Simulation summary

crystal, system, functional, remark, E − 0.75 E(perovskite SrTiO₃) − 0.25 E(perovskite CaZrO₃) [meV per formula unit]
perovskite superlattice with SrTiO₃ and CaZrO₃ layered parallel to the (111) plane, "repeating sequence of 3 then 1 cation planes, unstressed cell", PBEsol, not checked against measurements, 91.9